Formula & Space group & Functional & abs. cross section per particle volume (small sphere in water, 400–700 nm) [μm²/μm³] & abs. cross section per particle volume (small sphere in water, 700–1350 nm) [μm²/μm³] \\
\hline
InAu$_4$Y & P4/mmm & DFT-r2SCAN & 24 & 2.5 \\
Y2ZrPd9 & P4/mmm & DFT-r2SCAN & 8.1 & 2.8 \\
Ca$_2$SrP & R$\bar{3}$m & r2SCAN+rVV10 & 30 & 16 \\
Nb3V2W2 & C2/m & DFT-r2SCAN & 11 & 4.5 \\
Y2Pd4InSn3 & P-4m2 & DFT-r2SCAN & 24 & 6.7 \\
BiRhBaSb & P4/nmm & r2SCAN+rVV10 & 26 & 5.4 \\
GaBa$_2$AsP & Pmmn & r2SCAN+rVV10 & 14 & 8.3 \\
Zn3Al2 & R-3m & DFT-r2SCAN & 4.9 & 1.1 \\